First-principles data

Calculations on the reaction Zn* + 2 F* + Ga(NMe2)3(g) → Zn vacancy + ZnF(NMe2)(g) + GaF(NMe2)2(g) at a top Zn atom (originally bonded to 4 F and 1 O) on fluorinated wurtzite ZnO(10$\bar{1}$0) with 11.9 F/nm² (surface unit cell of 1.34 nm²) with ωB97M-V//r2SCAN+rVV10 (remark: r2SCAN+rVV10 missed its lab check on which materials etch; the surface is metastable, as it has a lower form) yield an energy change of the overall reaction per etched atom of 2.57 eV.